Simulation summary

GeO (germanium monoxide) [Pca2_1], vacancy on the O sublattice (VO), under the most favorable growth conditions for the defect / r2SCAN+rVV10 with HSE06 band edges (remark: further charges may be stable) / formation energy with Fermi level at valence band top (charge +2): 1.32 eV / formation energy with Fermi level at valence band top (charge +1): 1.12 eV / formation energy with Fermi level at valence band top (charge 0): 1.42 eV / formation energy with Fermi level at valence band top (charge -1): 3.24 eV / formation energy with Fermi level at valence band top (charge -2): 4.89 eV
NaY(PO4)F [C2/m], Cl on O's site, site 4i at 0.24 0 0.99, in the growth that favours it most / r2SCAN with HSE06 band edges / formation energy with Fermi level at valence band top (charge +1): -1.10 eV / formation energy with Fermi level at valence band top (charge 0): 4.14 eV / formation energy with Fermi level at valence band top (charge -1): 8.59 eV
B3 aluminum phosphide, Al interstitial (Al_i), under the most favorable growth conditions for the defect / r2SCAN with HSE06 band edges / formation energy with Fermi level at valence band top (charge +3): -0.81 eV / formation energy with Fermi level at valence band top (charge +1): 1.92 eV / formation energy with Fermi level at valence band top (charge 0): 4.16 eV
InSbS3 [Pnma], Sn atom occupying a Sb lattice site (SnSb), under the most favorable growth conditions for the defect / r2SCAN+rVV10 with HSE06 band edges (remark: further charges may be stable) / formation energy with Fermi level at valence band top (charge +1): -0.16 eV / formation energy with Fermi level at valence band top (charge 0): 0.71 eV / formation energy with Fermi level at valence band top (charge -1): 1.48 eV
Te2SO7 [Pmn21], Cl on O's site, site 2a at 0 0.71 0.33, in the growth that favours it most / r2SCAN+rVV10 with HSE06 band edges (remark: The perfect crystal gains by a distortion that a defect or a carrier set off in another calculation, so it is probably unstable at 0 K, and these numbers are for the undistorted form) / formation energy with Fermi level at valence band top (charge +1): -0.90 eV / formation energy with Fermi level at valence band top (charge 0): 2.55 eV / formation energy with Fermi level at valence band top (charge -1): 4.66 eV
Sr6YAlB6O18 [R-3], Mg atom occupying an Y lattice site (MgY), under the most favorable growth conditions for the defect / r2SCAN with HSE06 band edges (remark: further charges may be stable) / formation energy with Fermi level at valence band top (charge 0): 0.80 eV / formation energy with Fermi level at valence band top (charge -1): 2.43 eV
Si2CN4 [Aea2], Cu interstitial defect (Cu_i), under the most favorable growth conditions for the defect / r2SCAN with HSE06 band edges (remark: further charges may be stable) / formation energy with Fermi level at valence band top (charge +2): -1.17 eV / formation energy with Fermi level at valence band top (charge +1): -0.67 eV / formation energy with Fermi level at valence band top (charge 0): 3.26 eV / formation energy with Fermi level at valence band top (charge -1): 6.57 eV / formation energy with Fermi level at valence band top (charge -2): 11.62 eV / formation energy with Fermi level at valence band top (charge -3): 16.58 eV
InBiBa2S5 [Cmc2_1], K atom occupying a Ba lattice site (KBa), Wyckoff 4a (0, 0.13, 0.37), at the chemical potential limit that most favors the defect / r2SCAN+rVV10 with HSE06 band edges (remark: further charges may be stable) / formation energy with Fermi level at valence band top (charge +1): 0.70 eV / formation energy with Fermi level at valence band top (charge -1): 1.20 eV